Calculated properties

Task: estimate the HSE06 ΔSCF on r2SCAN+rVV10 geometries result for a C atom (bonded to 3 H and C) of intact adsorbed EtOH on F-covered AlN(0001) (3 F per 4 topmost Al) (1.00 nm⁻² coverage) (remark: its lab check passed, but had no case like this; the slab has an unscreened polarization field; the slab's own field lowers the top's lines by roughly 0.55 eV against the substrate's; a bond of the surface opens).
Answer: core-level C 1s binding energy (from the vacuum level of the adsorbate-free surface, calibrated to one measured line) 290.74 eV

Q: What does RPBE//rev-vdW-DF2 give for the reaction SiHI* → SiI* + H* on Mo/Si-terminated tetragonal MoSi2(110) (remark: only an estimate, as no saddle converged; further bonds break past the saddle)?
A: The activation barrier from the adsorbed reactant is 0.06 eV.

Q: What does HSE give for the point defect Re_Ga in monoclinic gallia (charge +1, spin 3/2, on the Ga site with 6 O at a mean 2.00 Å, about Cs symmetry, nucleus: Ga with 4 O at 1.83 to 1.86 Å, 3.39 Å from the atom with the most spin, mean of 2 alike) (remark: the isotropic part lacks core polarization)?
A: The principal ⁶⁹Ga hyperfine value (smallest in size) is 19.9 MHz, the principal ⁶⁹Ga hyperfine value (middle in size) is 20.1 MHz and the principal ⁶⁹Ga hyperfine value (largest in size) is 23.7 MHz.

Q: What does rev-vdW-DF2 give for the reaction Ni(iPr-dad)2(g) + 2 SiH2Cl2(g) → NiSi2(s) + 2 iPr-dad(g) + 4 HCl(g) (iPr-dad: 1,4-diisopropyl-1,4-diazabutadiene) (remark: this method missed its lab check, putting depositions too far uphill)?
A: The electronic reaction energy is 2.58 eV, the reaction free energy with each gas at 1 bar (200 °C) is 0.26 eV, the reaction free energy with each gas at 1 bar (300 °C) is -0.19 eV and the reaction free energy with each gas at 1 bar (400 °C) is -0.64 eV.

Q: What does rev-vdW-DF2 give for the elementary step CHCHCCHCH* + * → CHCHCCHC* + H* on Ir(100)?
A: The C-H distance in the transition state (breaking bond) is 1.46 Å, the magnitude of the transition state's imaginary frequency (rigid slab) is 837 cm-1, the net Bader charge on the adsorbate in the transition state is -0.62 e and the zero-point correction to the forward barrier is -0.15 eV.

Task: estimate the rev-vdW-DF2 result for RuOF4 on Zn-precovered Ru(0001) (15.7 Zn/nm²) (simulation cell of 1.02 nm² in the surface plane) (remark: this method missed its lab check on clean surfaces; an adsorbed state may be short-lived; it binds differently on the clean surface).
Answer: change in adsorption energy from the clean surface (positive if weaker) 1.81 eV

Task: estimate the r2SCAN+rVV10 result for the reaction 1/2 F2(g) → F(surface) on initially bare Rh(100), after adsorbing 10.5 F per nm² (1.15 nm² cell) (remark: this method missed its lab check; its electronic state is in doubt).
Answer: mean reaction energy (from zero up to this coverage) -2.94 eV and mean reaction energy (from 7.0 per nm² up to this coverage) -2.61 eV

Task: estimate the r2SCAN+rVV10 result for the reaction Al-O + H2 → Al-H + H-O of one molecule with one Al-O bond in Al3O3N (amorphous) (one representative 1.79 Å bond, attacked Al coordinated by 2 O and 2 N, leaving O by 3 Al at 119° and 139° to that bond) (remark: a learned potential made the glass; other bonds change too; the attacked bond doesn't fully break).
Answer: zero-point correction to the reaction energy (from the free gas and the empty glass) 0.28 eV

Task: estimate the r2SCAN on HSE06 geometries result for the point defect W_Ga in wurtzite gallium(III) nitride (space group P6_3mc) (charge +2, spin 1/2, about Cs symmetry, nucleus: Ga with 4 N at 1.92 to 2.03 Å, 3.27 Å from the atom with the most spin, mean of 2 alike) (remark: the isotropic part lacks core polarization; in a test radical the isotropic part was over 25% off the all-electron value).
Answer: isotropic ⁶⁹Ga hyperfine coupling a 49.3 MHz and axial ⁶⁹Ga hyperfine coupling b (A∥ = a + 2b) 2.36 MHz

Q: What does r²SCAN give for the point defect Pd_Ga in ordered Ga0.25Al0.75P (space group P-43m) (ordered phase of the alloy) (remark: the spin is unsure)?
A: The unpaired electrons (charge +2) is 1, the unpaired electrons (charge -2) is 1, the local moment on the Pd atom (charge +2, in its PAW sphere) is 0.23 μB and the local moment on the Pd atom (charge -2, in its PAW sphere) is 0.37 μB.

Task: estimate the r²SCAN result for an In atom (bonded to 5 O and 1 H; to 6 O without the defect; 2.36 Å from the defect) (the higher in coupling of 2 such) at an O vacancy holding two H (charge +2; as one H on metal and a hydroxyl; the missing O was bonded to 2 In and 2 Ga; nearest metals Ga at 1.8 Å, In at 2.4 Å, Ga at 2.4 Å, In at 2.4 Å and Ga at 3.4 Å) in a-In-Ga-O (cation ratio In:Ga = 3:1) (remark: such values missed their lab check, which had only other elements; a learned potential made the glass).
Answer: quadrupole coupling C_Q of ¹¹⁵In -240 MHz and field-gradient asymmetry η 0.80

Q: What does harmonic transition-state theory on rev-vdW-DF2 give for adsorbed AlHCl → adsorbed AlCl + adsorbed H on θ-CuAl2(101) with Al/Cu termination (remark: this method missed its lab check on barriers)?
A: The log10 of the forward rate constant in s⁻¹ (200 °C) is 10.1, the log10 of the forward rate constant in s⁻¹ (300 °C) is 10.6, the log10 of the forward rate constant in s⁻¹ (400 °C) is 11.0 and the log10 of the backward rate constant in s⁻¹ (300 °C, per site at unit coverages) is 9.1.

Q: What does r2SCAN+rVV10 give for Be-doped antipolar orthorhombic Pbca Hf0.5Zr0.5O2 with 3.12% Be on the cation sites and 1.56% charge-compensating O vacancies on the O sites (epitaxially strained to the (001) plane of the polar phase at 0% biaxial strain, in its own lowest-energy orientation, single Zr16Hf15BeO63 SQS)?
A: The effective coordination number of Be is 3.0, the mean bond length of Be is 1.569 Å, the effective coordination number of Hf is 6.7, the mean bond length of Hf is 2.125 Å, the effective coordination number of Zr is 6.7 and the mean bond length of Zr is 2.144 Å.

Task: estimate the RPBE on r2SCAN geometries result for the point defect Ti_i in Ni3Si (trinickel silicide) (space group Pm-3m) (remark: not checked against measurements; it pushes an atom of Ni off its site).
Answer: solution energy (against bulk Ti) 2.63 eV

Q: What does r2SCAN+rVV10 give for one triplet O2 molecule in Y2O3 (amorphous) (energetically preferred site in one glass model, centered 2.32 Å from the nearest atom of the unperturbed network, closest approach O–O at 2.40 Å) (remark: not checked against measurements; a learned potential made the glass; bonds of the glass change; the search can miss sites where the gas takes an electron or reacts; the gas is partly an ion, which semilocal DFT favours; some of the gas's spin passes to the glass)?
A: The solution energy (from the free gas, negative if bound) is 0.57 eV and the zero-point correction to the solution energy is 0.04 eV.

Task: estimate the r²SCAN result for an O atom (bonded to 3 In; 1.79 Å from the defect) at an O vacancy (charge +2; the missing O was bonded to 4 In; nearest metals In at 2.2 Å, In at 2.4 Å, In at 2.5 Å, In at 2.5 Å and In at 3.0 Å) in In-Ga-Zn oxide (amorphous, 3:2:1 metal atomic ratio) (remark: not checked against measurements; a learned potential made the glass; without the cell's charged background, about 0.2 eV higher per unit of positive charge; with the core hole its sign may differ).
Answer: initial-state O 1s binding-energy shift (relative to its element's mean in the defect-free film) 0.17 eV and initial-state O 1s binding-energy shift (relative to the same atom without the defect) 0.20 eV

Task: estimate the rev-vdW-DF2 on r2SCAN+rVV10 geometries result for the reaction Ge-S + NH3 → Ge-NH2 + H-S of one molecule with one Ge-S bond in amorphous GeS2 (at one 2.42 Å bond picked for a low product, with the attacked Ge bonded to 2 S, and the leaving S to 2 Ge at an angle of 89° to the bond) (remark: not checked against measurements; a learned potential made the glass; includes a lasting rearrangement of the glass).
Answer: energy of the molecule beside the bond before it reacts (relative to the free gas and the empty glass) -0.48 eV

Task: estimate the r2SCAN+rVV10 result for the point defect Mo_Bi in α-bismuth triselenide.
Answer: distance from the Mo atom to its nearest neighbour, Se (charge 0) 2.64 Å and displacement of the Mo atom from the lattice site (charge 0) 0.26 Å

Task: estimate the RPBE on r2SCAN geometries result for interstitially incorporated P in amorphous WSi2 (relaxed from the largest voids, site-averaged) (remark: not checked against measurements; a learned potential made the glass).
Answer: solution energy (against bulk P) 0.22 eV

Task: estimate the r2SCAN+rVV10 result for TaCl5 adsorbed on bare Pt(111) (coverage 0.94 per nm², intact).
Answer: deformation energy of the surface 0.29 eV, deformation energy of the adsorbate 3.13 eV, interaction energy of the deformed adsorbate and surface -5.68 eV, nonlocal dispersion term of the adsorption energy -0.97 eV, zero-point energy change on adsorption 0.02 eV and highest harmonic wavenumber of the adsorbate 359 cm-1

Task: estimate the PBEsol ΔSCF on r2SCAN+rVV10 geometries result for an F atom (bonded to P of the surface) of reacted SF6 (split into F3S (with no bond to the surface), 2 × F (on In) and F (on P)) on bare, unpassivated (110) InP (0.68 nm⁻² coverage) (remark: not checked against measurements; other products may be lower).
Answer: core-level F 1s binding-energy shift (relative to F bonded to S in gaseous SF6) -4.08 eV

Q: What does HSE06 + transition-state theory with r2SCAN prefactors give for H_i defect in amorphous In-Ga-Zn oxide, cation ratio In:Ga:Zn = 5:1:6 (structure 1, 162 atoms per cell) (remark: a learned potential made the glass; the activation energy is too high, to judge by measurements)?
A: The log10 of the diffusivity's Arrhenius prefactor in cm²/s (charge +1, 100 to 400 °C) is -0.9.

Task: estimate the r²SCAN result for WC (space group P-6m2) (WC-type structure, under a constant hydrostatic pressure of 4 GPa, in shear on (0001) along [1-100], other stresses relaxed, stress and strain counted from the hydrostatic state).
Answer: stiffness of the softest long-wavelength acoustic wave (at 14% shear strain) 69.7 GPa

Task: estimate the GGA-PBEsol result for a perovskite superlattice with SrTiO3 and BaZrO3 layered parallel to the (111) plane (m = 1, n = 1 alternating cation planes, zero-stress cell, space group P1, pseudocubic axes ordered a ≤ b ≤ c, one domain, 0 K, fixed strain) (remark: the same calculation in r2SCAN+rVV10 missed its lab check; a very soft mode makes the permittivity uncertain normal to the layers; its symmetry isn't settled; omits the quantum motion that keeps real SrTiO3 non-polar).
Answer: lowest principal static permittivity 89.7, middle principal static permittivity 175 and highest principal static permittivity 250